{"formula": "Ba2Ag5LaSe5S", "sg": "Cm", "case": "-0.5% biaxial strain in the (010) plane", "xc": "PBEsol", "total energy per atom referenced to zero strain [meV/atom]": 0.346, "⟨σ_∥⟩ (tension positive) [GPa]": -0.449}
{"formula": "C", "sg": "Fd-3m", "case": "-1.2% uniaxial strain along [111]", "xc": "GFN1-xTB (tight binding)", "total energy per atom referenced to zero strain [meV/atom]": 3.312, "uniaxial tensile stress (negative in compression) [GPa]": -16.00}